Simulation summary

Q: What does DFT-HSE06 give for Ni2AuGa (space group P4/mmm) (+1.2% equibiaxial strain in (001))?
A: The lowest optical phonon at the zone centre (negative if imaginary) is 96.02 cm⁻¹.

Task: estimate the DFT-r2SCAN result for Co2RuSi2 (space group I4/mmm) (+1% equibiaxial strain in (001)).
Answer: volume 12.2 Å³/atom

Q: What does DFT-PBEsol give for Yb3LuCo8 (space group P-4m2)?
A: The largest spin moment on one atom is 1.328 μB.

Task: estimate the DFT-r2SCAN result for NbNiCuAl (space group F-43m).
Answer: elastic constant C44 88.88 GPa, Poisson's ratio (Hill average) 0.358, longitudinal speed of sound in a polycrystal 5.898 km/s, transverse speed of sound in a polycrystal 2.772 km/s and elastic Debye temperature 389.9 K